Simulation summary

r2SCAN+U run on LiBaCoF6 in P21/c finished: mean Bader charge (Li) = 0.92 e, mean Bader charge (Ba) = 1.76 e, mean Bader charge (Co) = 1.98 e, mean Bader charge (F) = -0.78 e
r2SCAN+U run on Li5Co3O8 in P1 finished: mean Bader charge (Li) = 0.90 e, mean Bader charge (Co) = 1.60 e, mean Bader charge (O) = -1.16 e